DFT results

Compound & Space group & System & Functional & Remark & Result \\
\hline
trigonal SrRh2O6 & P-31m & Vac_{O}^0, 27-atom host supercell & AM05 & - & electronic density of states near the Fermi level (within about 0.4 eV) 0.784 states/eV per atom; spin polarization near the Fermi level -2.33 %; net spin magnetic moment per cell 2.667 μB; maximum local spin moment 0.368 μB \\
tetragonal InAl8 & I4/mmm & In_{Al}^0 (next to 11 Al and 1 In), 27-atom host supercell & DFT-HSE06 & doubtful & electronic density of states near the Fermi level (within about 0.4 eV) 0.390 states/eV per atom \\
rhombohedral CoPdGe2Si2 & R3m & - & optB86b-vdW & - & electronic density of states near the Fermi level (within about 0.4 eV) 0.290 states/eV per atom \\
La4Pt3Zn & Pmm2 & Hg substituting for Zn, 1 in 4 & DFT-r2SCAN & - & electronic density of states near the Fermi level (within about 0.4 eV) 0.767 states/eV per atom \\
monoclinic Sc4SiTe3 & P2/c & - & DFT-HSE06 & - & electronic density of states near the Fermi level (within about 0.4 eV) 0.356 states/eV per atom \\
TiRh2Si & I4/mmm & - & r²SCAN+rVV10 & - & electronic density of states near the Fermi level (within about 0.4 eV) 0.464 states/eV per atom \\
trigonal ZrTi5C6 & P-3m1 & Vac_{Ti}^0 (site 3 of 3), 48-atom host supercell & DFT-r2SCAN & doubtful: the cell's symmetry or starting geometry may have kept it from a lower structure & electronic density of states near the Fermi level (within about 0.4 eV) 0.226 states/eV per atom \\
ScTiNi & Pnma & - & DFT-PBEsol & - & electronic density of states near the Fermi level (within about 0.4 eV) 0.862 states/eV per atom \\